DFT results

Task: estimate the LAK on r2SCAN geometries result for a Zn atom (bonded to 4 O; 2.57 Å from the defect) at interstitial H (charge +1; as a hydroxyl; nearest metals Zn at 2.5 Å, In at 2.6 Å, Zn at 2.6 Å, In at 2.8 Å and In at 3.0 Å) in amorphous InGaZnO4 of low density (4.75 g/cm³) (remark: such values missed their lab check; a learned potential made the glass).
Answer: quadrupole coupling C_Q of ⁶⁷Zn -23.5 MHz

Q: What does r²SCAN give for a Zn atom (bonded to 4 O; 3.59 Å from the defect) at interstitial H (charge -1; as H on metal; nearest metals Zn at 1.7 Å, Zn at 1.8 Å, Zn at 2.4 Å, Zn at 2.6 Å and Zn at 2.6 Å) in amorphous In-Ga-Zn-O (In:Ga:Zn = 1:1:4) (remark: such values missed their lab check; a learned potential made the glass; usually not the lowest form at this charge)?
A: The quadrupole coupling C_Q of ⁶⁷Zn is 16.7 MHz and the field-gradient asymmetry η is 0.68.

Task: estimate the HSE06 on r2SCAN geometries result for a Zn atom (bonded to 4 O at 1.89 to 2.07 Å) in amorphous In-Ga-Zn-O (In:Ga:Zn = 1:3:2) (defect-free, melt-quenched sample 2) (remark: such values missed their lab check; a learned potential made the glass).
Answer: quadrupole coupling C_Q of ⁶⁷Zn 22.5 MHz

Task: estimate the r²SCAN result for a Zn atom (neighbours O at 1.82, 1.89 and 1.89 Å; nearest metal Zn at 2.71 Å; 2.44 Å from the defect) at an O vacancy (charge +2; the missing O was bonded to 4 Zn; nearest metals Zn at 2.1 Å, Zn at 2.3 Å, Zn at 2.3 Å, Zn at 2.4 Å and Zn at 2.9 Å) in amorphous Ga-Zn oxide (Ga:Zn = 1:5) (remark: such values missed their lab check; a learned potential made the glass).
Answer: quadrupole coupling C_Q of ⁶⁷Zn 57.4 MHz and field-gradient asymmetry η 0.40

Task: estimate the r²SCAN result for a Zn atom (bonded to 4 O; 3.05 Å from the defect) at an O vacancy (charge +2; the missing O was bonded to 1 In and 2 Zn; nearest metals In at 2.3 Å, Zn at 2.6 Å, Zn at 2.9 Å, Zn at 2.9 Å and Zn at 3.1 Å) in amorphous In-Ga-Zn oxide (In:Ga:Zn = 1:3:6) (remark: such values missed their lab check; a learned potential made the glass).
Answer: quadrupole coupling C_Q of ⁶⁷Zn 20.9 MHz and field-gradient asymmetry η 0.48

Task: estimate the HSE06 on r2SCAN geometries result for a Zn atom (neighbours O at 1.91, 1.97 and 2.08 Å; H at 1.61 Å; nearest metal Zn at 3.03 Å; 1.61 Å from the defect) at an O vacancy holding one H (charge -1; as H on metal; the missing O was bonded to 2 In and 1 Zn; nearest metals Zn at 1.8 Å, In at 2.1 Å, In at 2.3 Å, In at 3.3 Å and In at 3.4 Å) in amorphous In-Ga-Zn oxide (In:Ga:Zn = 2:1:3) (remark: such values missed their lab check; a learned potential made the glass; metals trap two of the electrons, and in HSE06 such forms are almost never as stable as charge +1; includes a lasting rearrangement of the glass; the sign means little, as η is near 1).
Answer: quadrupole coupling C_Q of ⁶⁷Zn 26.3 MHz and field-gradient asymmetry η 0.90

Q: What does LAK on r2SCAN geometries give for a Zn atom (bonded to 4 O; 3.67 Å from the defect) at an O vacancy holding one H (charge +1; as H on metal; the missing O was bonded to 4 Zn; nearest metals Zn at 2.0 Å, Zn at 2.1 Å, Zn at 2.2 Å, Zn at 2.6 Å and Zn at 3.6 Å) in indium zinc oxide (amorphous, 1 In per 5 Zn) (remark: such values missed their lab check; a learned potential made the glass; includes a lasting rearrangement of the glass; the sign means little, as η is near 1)?
A: The quadrupole coupling C_Q of ⁶⁷Zn is 19.1 MHz.

Q: What does HSE06 on r2SCAN geometries give for a Zn atom (bonded to 4 O; 3.41 Å from the defect) at an O vacancy holding two H (charge +2; as one H on metal and a hydroxyl; the missing O was bonded to 3 In and 1 Zn; nearest metals Zn at 1.9 Å, In at 2.0 Å, In at 2.3 Å, In at 2.9 Å and Zn at 3.7 Å) in amorphous In-Ga-Zn-O (In:Ga:Zn = 1:1:2) (remark: such values missed their lab check; a learned potential made the glass)?
A: The quadrupole coupling C_Q of ⁶⁷Zn is -13.3 MHz.